crystal, symmetry, case, theory, remark, result
Pd₂SrGe₂, I4/mmm, after r2SCAN structural relaxation, r2SCAN with spin–orbit coupling + Boltzmann transport with a constant relaxation time, the same calculation in r2SCAN missed its lab check on Hall coefficients for a constant mean free path, ordinary weak-field Hall coefficient at 295 K (negative if electron-like) (field along a) 1.77 ×10⁻¹⁰ m³/C; ordinary weak-field Hall coefficient at 295 K (negative if electron-like) (field along c) -0.094 ×10⁻¹⁰ m³/C; ordinary weak-field Hall coefficient at 295 K (negative if electron-like) (averaged over directions) 1.15 ×10⁻¹⁰ m³/C
LaIr3Ge2, P6/mmm, r2SCAN structure, r2SCAN with spin–orbit coupling + Boltzmann transport with a constant mean free path, the same calculation in r2SCAN missed its lab check; so anisotropic that a polycrystal's value can lie far from the mean, ordinary weak-field Hall coefficient at 295 K (negative if electron-like) (field along a) 1.03 ×10⁻¹⁰ m³/C; ordinary weak-field Hall coefficient at 295 K (negative if electron-like) (field along c) -13.6 ×10⁻¹⁰ m³/C; ordinary weak-field Hall coefficient at 295 K (negative if electron-like) (averaged over directions) -3.86 ×10⁻¹⁰ m³/C
CrP2, C2/m, axes b < c < a, r2SCAN + Boltzmann transport with electron-phonon scattering, this method missed its lab check on Hall coefficients for a constant mean free path; so anisotropic that a polycrystal's value can lie far from the mean, ordinary weak-field Hall coefficient at 295 K (negative if electron-like) (averaged over directions) -4.00 ×10⁻¹⁰ m³/C; phonon-limited Hall mobility at 295 K (from the means over directions) 8.6 cm²/(V s)
SnAuLa, P6₃mc, after r2SCAN structural relaxation, HSE06 + Boltzmann transport with a constant relaxation time, "the same calculation in r2SCAN missed its lab check on Hall coefficients for a constant mean free path; its Fermi surface is small, so slight doping could change this greatly", ordinary weak-field Hall coefficient at 295 K (negative if electron-like) (field along a) 408 ×10⁻¹⁰ m³/C; ordinary weak-field Hall coefficient at 295 K (negative if electron-like) (field along c) 546 ×10⁻¹⁰ m³/C; ordinary weak-field Hall coefficient at 295 K (negative if electron-like) (averaged over directions) 454 ×10⁻¹⁰ m³/C
orthorhombic perovskite NbSrO₃, -, "r²SCAN meta-GGA geometry, axes labelled b, c, a from longest to shortest", r2SCAN with spin–orbit coupling + Boltzmann transport with a constant relaxation time, the same calculation in r2SCAN missed its lab check on Hall coefficients for a constant mean free path, ordinary weak-field Hall coefficient at 295 K (negative if electron-like) (field along a) -3.04 ×10⁻¹⁰ m³/C; ordinary weak-field Hall coefficient at 295 K (negative if electron-like) (field along b) -3.05 ×10⁻¹⁰ m³/C; ordinary weak-field Hall coefficient at 295 K (negative if electron-like) (field along c) -3.01 ×10⁻¹⁰ m³/C; ordinary weak-field Hall coefficient at 295 K (negative if electron-like) (averaged over directions) -3.03 ×10⁻¹⁰ m³/C
V₃B₄, Immm, "crystal structure from r²SCAN, cell edges a, b, c in order of increasing length", HSE06 + Boltzmann transport with a constant relaxation time, the same calculation in r2SCAN missed its lab check on Hall coefficients for a constant mean free path, ordinary weak-field Hall coefficient at 295 K (negative if electron-like) (field along a) -3.81 ×10⁻¹⁰ m³/C; ordinary weak-field Hall coefficient at 295 K (negative if electron-like) (field along b) -0.765 ×10⁻¹⁰ m³/C; ordinary weak-field Hall coefficient at 295 K (negative if electron-like) (field along c) -1.93 ×10⁻¹⁰ m³/C; ordinary weak-field Hall coefficient at 295 K (negative if electron-like) (averaged over directions) -2.17 ×10⁻¹⁰ m³/C
hexagonal CuS, -, after r2SCAN structural relaxation, HSE06 + Boltzmann transport with a constant relaxation time, the same calculation in r2SCAN missed its lab check on Hall coefficients for a constant mean free path; so anisotropic that a polycrystal's value can lie far from the mean, ordinary weak-field Hall coefficient at 295 K (negative if electron-like) (field along a) 4.07 ×10⁻¹⁰ m³/C; ordinary weak-field Hall coefficient at 295 K (negative if electron-like) (field along c) 6.69 ×10⁻¹⁰ m³/C; ordinary weak-field Hall coefficient at 295 K (negative if electron-like) (averaged over directions) 4.94 ×10⁻¹⁰ m³/C
Sn₂Hg₂Sr, C2/m, "r²SCAN geometry, b < c < a setting", r2SCAN with spin–orbit coupling + Boltzmann transport with a constant mean free path, the same calculation in r2SCAN missed its lab check; a component's sign depends on the scattering that is assumed, ordinary weak-field Hall coefficient at 295 K (negative if electron-like) (averaged over directions) -4.35 ×10⁻¹⁰ m³/C
Mg₃Ba₂Si₄, C2/m, "relaxed using the r2SCAN functional, b the shortest axis and c the longest", PBEsol + Boltzmann transport with a constant relaxation time, the same calculation in r2SCAN missed its lab check on Hall coefficients for a constant mean free path; a component's sign depends on the scattering that is assumed, ordinary weak-field Hall coefficient at 295 K (negative if electron-like) (averaged over directions) 25.1 ×10⁻¹⁰ m³/C
L21 InAu₂Sc, -, after r2SCAN structural relaxation, r2SCAN + Boltzmann transport with a constant mean free path, "this method missed its lab check; the mean Hall coefficient's sign depends on the scattering that is assumed; the bands' parts of the mean Hall coefficient nearly cancel, so unequal scattering could change even its sign", ordinary weak-field Hall coefficient at 295 K (negative if electron-like) 1.08 ×10⁻¹⁰ m³/C
NiPdTe, Pnma, "r2SCAN structure, axes b < c < a", r2SCAN + Boltzmann transport with a constant relaxation time, this method missed its lab check on Hall coefficients for a constant mean free path, ordinary weak-field Hall coefficient at 295 K (negative if electron-like) (field along a) -0.389 ×10⁻¹⁰ m³/C; ordinary weak-field Hall coefficient at 295 K (negative if electron-like) (field along b) -3.83 ×10⁻¹⁰ m³/C; ordinary weak-field Hall coefficient at 295 K (negative if electron-like) (field along c) 4.32 ×10⁻¹⁰ m³/C; ordinary weak-field Hall coefficient at 295 K (negative if electron-like) (averaged over directions) 0.033 ×10⁻¹⁰ m³/C
Ta₃B₄, Immm, "crystal structure from r²SCAN, cell edges a, b, c in order of increasing length", HSE06 + Boltzmann transport with a constant relaxation time, the same calculation in r2SCAN missed its lab check on Hall coefficients for a constant mean free path; a component's sign depends on the scattering that is assumed, ordinary weak-field Hall coefficient at 295 K (negative if electron-like) (field along a) -3.18 ×10⁻¹⁰ m³/C; ordinary weak-field Hall coefficient at 295 K (negative if electron-like) (field along b) -0.182 ×10⁻¹⁰ m³/C; ordinary weak-field Hall coefficient at 295 K (negative if electron-like) (field along c) -1.70 ×10⁻¹⁰ m³/C; ordinary weak-field Hall coefficient at 295 K (negative if electron-like) (averaged over directions) -1.69 ×10⁻¹⁰ m³/C
ScNi2In, Fm-3m, r2SCAN structure, LAK + Boltzmann transport with a constant relaxation time, the same calculation in r2SCAN missed its lab check on Hall coefficients for a constant mean free path, ordinary weak-field Hall coefficient at 295 K (negative if electron-like) 0.811 ×10⁻¹⁰ m³/C
NaCl-type ZrAs, -, -, r2SCAN + Boltzmann transport with electron-phonon scattering, this method missed its lab check on Hall coefficients for a constant mean free path; the lattice has imaginary phonons at 295 K in one or more functionals; the phonons aren't converged, ordinary weak-field Hall coefficient at 295 K (negative if electron-like) -5.55 ×10⁻¹⁰ m³/C; phonon-limited Hall mobility at 295 K 12 cm²/(V s)
Nb2SnC MAX phase, P63/mmc, r2SCAN structure, HSE06 + Boltzmann transport with a constant relaxation time, the same calculation in r2SCAN missed its lab check on Hall coefficients for a constant mean free path; a component's sign depends on the scattering that is assumed, ordinary weak-field Hall coefficient at 295 K (negative if electron-like) (field along a) -3.54 ×10⁻¹⁰ m³/C; ordinary weak-field Hall coefficient at 295 K (negative if electron-like) (field along c) -0.024 ×10⁻¹⁰ m³/C; ordinary weak-field Hall coefficient at 295 K (negative if electron-like) (averaged over directions) -2.37 ×10⁻¹⁰ m³/C
Nb₃SnS₆, P6₃22, after r2SCAN structural relaxation, r2SCAN with spin–orbit coupling + Boltzmann transport with a constant relaxation time, the same calculation in r2SCAN missed its lab check on Hall coefficients for a constant mean free path; so anisotropic that a polycrystal's value can lie far from the mean, ordinary weak-field Hall coefficient at 295 K (negative if electron-like) (field along a) 5.15 ×10⁻¹⁰ m³/C; ordinary weak-field Hall coefficient at 295 K (negative if electron-like) (field along c) 14.1 ×10⁻¹⁰ m³/C; ordinary weak-field Hall coefficient at 295 K (negative if electron-like) (averaged over directions) 8.14 ×10⁻¹⁰ m³/C
Sn₄Ir₄Sr₃, I4̄3m, after r2SCAN structural relaxation, PBEsol + Boltzmann transport with a constant relaxation time, the same calculation in r2SCAN missed its lab check on Hall coefficients for a constant mean free path; the mean Hall coefficient's sign depends on the scattering that is assumed, ordinary weak-field Hall coefficient at 295 K (negative if electron-like) -13.0 ×10⁻¹⁰ m³/C
NiSc₂, Fd3̄m, after r2SCAN structural relaxation, HSE06 + Boltzmann transport with a constant relaxation time, the same calculation in r2SCAN missed its lab check on Hall coefficients for a constant mean free path, ordinary weak-field Hall coefficient at 295 K (negative if electron-like) 7.77 ×10⁻¹⁰ m³/C
A15 GaNb₃, Pm3̄n, after r2SCAN structural relaxation, HSE06 + Boltzmann transport with a constant relaxation time, the same calculation in r2SCAN missed its lab check on Hall coefficients for a constant mean free path; the lattice has imaginary phonons at 295 K in one or more functionals; the mean Hall coefficient's sign depends on the scattering that is assumed, ordinary weak-field Hall coefficient at 295 K (negative if electron-like) 0.767 ×10⁻¹⁰ m³/C
WC-type NbN, -, after r2SCAN structural relaxation, HSE06 + Boltzmann transport with a constant mean free path, "the same calculation in r2SCAN missed its lab check; its Fermi surface is small, so slight doping could change this greatly", ordinary weak-field Hall coefficient at 295 K (negative if electron-like) (field along a) 80.3 ×10⁻¹⁰ m³/C; ordinary weak-field Hall coefficient at 295 K (negative if electron-like) (field along c) 75.6 ×10⁻¹⁰ m³/C; ordinary weak-field Hall coefficient at 295 K (negative if electron-like) (averaged over directions) 78.7 ×10⁻¹⁰ m³/C
geversite (PtSb₂), -, after r2SCAN structural relaxation, PBEsol + Boltzmann transport with a constant relaxation time, "the same calculation in r2SCAN missed its lab check on Hall coefficients for a constant mean free path; it has a gap, or nearly one, in some functional, so may be no metal; the mean Hall coefficient's sign depends on the scattering that is assumed", ordinary weak-field Hall coefficient at 295 K (negative if electron-like) -20.2 ×10⁻¹⁰ m³/C
Nb4CoP, P4/mcc, r2SCAN structure, HSE06 + Boltzmann transport with a constant mean free path, the same calculation in r2SCAN missed its lab check; the mean Hall coefficient's sign depends on the scattering that is assumed, ordinary weak-field Hall coefficient at 295 K (negative if electron-like) (field along a) -10.0 ×10⁻¹⁰ m³/C; ordinary weak-field Hall coefficient at 295 K (negative if electron-like) (field along c) 6.13 ×10⁻¹⁰ m³/C; ordinary weak-field Hall coefficient at 295 K (negative if electron-like) (averaged over directions) -4.64 ×10⁻¹⁰ m³/C
cubic Laves phase Al2Lu, Fd-3m, r2SCAN structure, LAK + Boltzmann transport with a constant mean free path, the same calculation in r2SCAN missed its lab check, ordinary weak-field Hall coefficient at 295 K (negative if electron-like) 3.09 ×10⁻¹⁰ m³/C
MoP₂, Cmc2₁, "r²SCAN meta-GGA geometry, axes labelled b, c, a from longest to shortest", HSE06 + Boltzmann transport with a constant relaxation time, the same calculation in r2SCAN missed its lab check on Hall coefficients for a constant mean free path; a component's sign depends on the scattering that is assumed; so anisotropic that a polycrystal's value can lie far from the mean, ordinary weak-field Hall coefficient at 295 K (negative if electron-like) (field along a) -58.9 ×10⁻¹⁰ m³/C; ordinary weak-field Hall coefficient at 295 K (negative if electron-like) (field along b) -23.9 ×10⁻¹⁰ m³/C; ordinary weak-field Hall coefficient at 295 K (negative if electron-like) (field along c) -64.3 ×10⁻¹⁰ m³/C; ordinary weak-field Hall coefficient at 295 K (negative if electron-like) (averaged over directions) -49.0 ×10⁻¹⁰ m³/C
antiperovskite InTi₃C, -, after r2SCAN structural relaxation, r2SCAN + Boltzmann transport with a constant relaxation time, this method missed its lab check on Hall coefficients for a constant mean free path, ordinary weak-field Hall coefficient at 295 K (negative if electron-like) 1.97 ×10⁻¹⁰ m³/C
In₄La₃Ge, I4/mcm, after r2SCAN structural relaxation, r2SCAN with spin–orbit coupling + Boltzmann transport with a constant relaxation time, the same calculation in r2SCAN missed its lab check on Hall coefficients for a constant mean free path; the mean Hall coefficient's sign depends on the scattering that is assumed, ordinary weak-field Hall coefficient at 295 K (negative if electron-like) (field along a) -8.04 ×10⁻¹⁰ m³/C; ordinary weak-field Hall coefficient at 295 K (negative if electron-like) (field along c) 10.9 ×10⁻¹⁰ m³/C; ordinary weak-field Hall coefficient at 295 K (negative if electron-like) (averaged over directions) -1.74 ×10⁻¹⁰ m³/C
LaPtIn, P-62m, r2SCAN structure, HSE06 + Boltzmann transport with a constant mean free path, the same calculation in r2SCAN missed its lab check, ordinary weak-field Hall coefficient at 295 K (negative if electron-like) (field along a) 0.443 ×10⁻¹⁰ m³/C; ordinary weak-field Hall coefficient at 295 K (negative if electron-like) (field along c) 6.88 ×10⁻¹⁰ m³/C; ordinary weak-field Hall coefficient at 295 K (negative if electron-like) (averaged over directions) 2.59 ×10⁻¹⁰ m³/C
La₂Te₅, Cmcm, "r²SCAN meta-GGA geometry, axes labelled b, c, a from longest to shortest", r2SCAN with spin–orbit coupling + Boltzmann transport with a constant mean free path, "the same calculation in r2SCAN missed its lab check; without dispersion, so weakly bound layers or chains may lie too far apart; the mean Hall coefficient's sign depends on the scattering that is assumed; may not be converged; so anisotropic that a polycrystal's value can lie far from the mean; numerically unsure, as it hardly conducts in one direction", ordinary weak-field Hall coefficient at 295 K (negative if electron-like) (field along a) -33.4 ×10⁻¹⁰ m³/C; ordinary weak-field Hall coefficient at 295 K (negative if electron-like) (field along b) -0.001 ×10⁻¹⁰ m³/C; ordinary weak-field Hall coefficient at 295 K (negative if electron-like) (field along c) -13.1 ×10⁻¹⁰ m³/C; ordinary weak-field Hall coefficient at 295 K (negative if electron-like) (averaged over directions) -15.5 ×10⁻¹⁰ m³/C
Ru₂BaP₂, I4/mmm, after r2SCAN structural relaxation, PBEsol + Boltzmann transport with a constant mean free path, the same calculation in r2SCAN missed its lab check, ordinary weak-field Hall coefficient at 295 K (negative if electron-like) (field along a) 4.63 ×10⁻¹⁰ m³/C; ordinary weak-field Hall coefficient at 295 K (negative if electron-like) (field along c) -2.94 ×10⁻¹⁰ m³/C; ordinary weak-field Hall coefficient at 295 K (negative if electron-like) (averaged over directions) 2.11 ×10⁻¹⁰ m³/C
PbGa₅Ba₅, P6̄m2, after r2SCAN structural relaxation, LAK + Boltzmann transport with a constant mean free path, the same calculation in r2SCAN missed its lab check; may not be converged, ordinary weak-field Hall coefficient at 295 K (negative if electron-like) (field along a) 13.9 ×10⁻¹⁰ m³/C; ordinary weak-field Hall coefficient at 295 K (negative if electron-like) (field along c) -1.95 ×10⁻¹⁰ m³/C; ordinary weak-field Hall coefficient at 295 K (negative if electron-like) (averaged over directions) 8.64 ×10⁻¹⁰ m³/C
BaZn2Si2, I4/mmm, r2SCAN structure, PBEsol + Boltzmann transport with a constant mean free path, the same calculation in r2SCAN missed its lab check; a component's sign depends on the scattering that is assumed, ordinary weak-field Hall coefficient at 295 K (negative if electron-like) (field along a) 8.12 ×10⁻¹⁰ m³/C; ordinary weak-field Hall coefficient at 295 K (negative if electron-like) (field along c) 1.46 ×10⁻¹⁰ m³/C; ordinary weak-field Hall coefficient at 295 K (negative if electron-like) (averaged over directions) 5.90 ×10⁻¹⁰ m³/C
AuCu3-type Sn₃La, -, after r2SCAN structural relaxation, r2SCAN + Boltzmann transport with a constant mean free path, this method missed its lab check, ordinary weak-field Hall coefficient at 295 K (negative if electron-like) -0.949 ×10⁻¹⁰ m³/C